crystal & symmetry & measured & functional & result \\
\hline
GdNiIr4 & Pmmm & - & r2SCAN & density 16.45 g/cm3; signed distance to the hull of all other phases (positive above) 37 meV atom⁻¹; cohesive energy E_c 6.57 eV/atom; density of states at the Fermi level 0.89 per eV per atom \\
Hf2TaBe3 & P63/mmc & - & r2SCAN & density 10.72 g/cm3; signed distance to the hull of all other phases (positive above) 149 meV atom⁻¹; cohesive energy E_c 5.37 eV/atom \\
CaCoGa5 & P4/mmm & - & r2SCAN & density 6.22 g/cm3; cohesive energy E_c 3.30 eV/atom; density of states at the Fermi level 0.36 per eV per atom \\
FeGeF8 & C2/m & - & r2SCAN+U & density 3.48 g/cm3 \\
Ca2CuO2Cl2 (calcium copper oxychloride) & I4/mmm & - & r2SCAN+rVV10 & density 3.72 g/cm3; signed distance to the hull of all other phases (positive above) -4 meV atom⁻¹; cohesive energy E_c 4.82 eV/atom \\
VOF (vanadium(III) oxyfluoride) & Pca21 & VOF (rutile, P42/mnm): density = 4.41 g/cm³ (X-ray density, X-ray cell) & r2SCAN & density 4.43 g/cm3; signed distance to the hull of all other phases (positive above) 24 meV atom⁻¹; cohesive energy E_c 5.75 eV/atom \\
MgIn2Se4 (magnesium indium selenide) & R-3m & - & r2SCAN+rVV10 & density 4.98 g/cm3; signed distance to the hull of all other phases (positive above) -11 meV atom⁻¹; cohesive energy E_c 3.47 eV/atom \\
BaMgZnBi2 & P3m1 & - & r2SCAN & density 6.56 g/cm3; signed distance to the hull of all other phases (positive above) 32 meV atom⁻¹; cohesive energy E_c 2.58 eV/atom; density of states at the Fermi level 0.01 per eV per atom \\
LiFeF4 & P21/c & - & r2SCAN & density 3.54 g/cm3; signed distance to the hull of all other phases (positive above) 5 meV atom⁻¹; cohesive energy E_c 4.43 eV/atom \\
Zr6RuSn2 & P-62m & - & r2SCAN & density 7.47 g/cm3; signed distance to the hull of all other phases (positive above) 29 meV atom⁻¹; cohesive energy E_c 5.72 eV/atom; density of states at the Fermi level 1.13 per eV per atom \\
In3GaS4 & P-6m2 & - & r2SCAN & density 4.29 g/cm3; cohesive energy E_c 3.43 eV/atom \\
Sr3LaNi2O8 & Amm2 & - & r2SCAN & density 6.02 g/cm3; signed distance to the hull of all other phases (positive above) -5 meV atom⁻¹; cohesive energy E_c 5.41 eV/atom; density of states at the Fermi level 0.06 per eV per atom \\
FeVF6 & P4/mmm & - & r2SCAN+U & density 3.18 g/cm3; signed distance to the hull of all other phases (positive above) 17 meV atom⁻¹ \\
YAl3C3 & P63/mmc & - & r2SCAN+D3 & density 3.95 g/cm3; signed distance to the hull of all other phases (positive above) -112 meV atom⁻¹ \\
Ba2CdWO6 & I4/m & - & PBEsol & density 7.72 g/cm3 \\
Ba2NiTaO6 & Fm-3m & - & r2SCAN+U & density 7.73 g/cm3; density of states at the Fermi level 0.169 per eV per atom \\
KCr3O8 & C2/m & - & r2SCAN+U & density 3.02 g/cm3; signed distance to the hull of all other phases (positive above) -24 meV atom⁻¹ \\
Gd2Mg2Ru & I4/mmm & - & r2SCAN & density 6.37 g/cm3; signed distance to the hull of all other phases (positive above) 2 meV atom⁻¹; cohesive energy E_c 3.74 eV/atom; density of states at the Fermi level 0.58 per eV per atom \\
KNiO2 & Cmcm & - & r2SCAN & density 3.14 g/cm3; cohesive energy E_c 4.13 eV/atom \\
(C4H8O2)(I2) & C2/m & - & r2SCAN+D4 & density 2.80 g/cm3; signed distance to the hull of all other phases (positive above) 195 meV atom⁻¹ \\
delafossite EuCuO2 & - & - & r2SCAN & density 6.28 g/cm3; signed distance to the hull of all other phases (positive above) -5 meV atom⁻¹; cohesive energy E_c 5.11 eV/atom; density of states at the Fermi level 0.29 per eV per atom \\
GdPd2Ge2 & I4/mmm & - & r2SCAN & density 9.31 g/cm3; signed distance to the hull of all other phases (positive above) -40 meV atom⁻¹; cohesive energy E_c 4.82 eV/atom; density of states at the Fermi level 0.48 per eV per atom \\
YNi4Tl & F-43m & - & r2SCAN & density 10.12 g/cm3; signed distance to the hull of all other phases (positive above) 36 meV atom⁻¹; cohesive energy E_c 4.37 eV/atom; density of states at the Fermi level 0.67 per eV per atom \\
Li5Cr9Mo2O19 & P1 & - & r2SCAN+U & density 4.89 g/cm3; signed distance to the hull of all other phases (positive above) 74 meV atom⁻¹ \\
Mg2CdF6 & R-3 & - & r2SCAN+rVV10 & density 4.09 g/cm3; signed distance to the hull of all other phases (positive above) 162 meV atom⁻¹; cohesive energy E_c 4.40 eV/atom \\
V2Br5Cl & Cm & - & r2SCAN+U+rVV10 & density 4.12 g/cm3; signed distance to the hull of all other phases (positive above) 3 meV atom⁻¹ \\
ZrSiSe & P4/nmm & density = 5.98 g/cm³ (tetragonal, X-ray density) & r2SCAN & density 5.80 g/cm3; signed distance to the hull of all other phases (positive above) -87 meV atom⁻¹; cohesive energy E_c 5.50 eV/atom; density of states at the Fermi level 0.08 per eV per atom \\
K3Na(NO3)4 & R3 & - & r2SCANh & density 2.25 g/cm3; signed distance to the hull of all other phases (positive above) 18 meV atom⁻¹ \\
KCu(NO3)2 & R-3 & - & r2SCAN & density 2.93 g/cm3; signed distance to the hull of all other phases (positive above) 102 meV atom⁻¹; cohesive energy E_c 3.79 eV/atom \\
Sr3Lu2O6 & R-3c & - & r2SCAN & density 6.96 g/cm3; signed distance to the hull of all other phases (positive above) 88 meV atom⁻¹; cohesive energy E_c 6.13 eV/atom \\
CoVO3 & P-1 & - & r2SCAN+U & density 5.21 g/cm3 \\
Gd2NHCl2 & P-4m2 & - & PBE & density 5.53 g/cm3; signed distance to the hull of all other phases (positive above) -1 meV atom⁻¹; cohesive energy E_c 4.70 eV/atom \\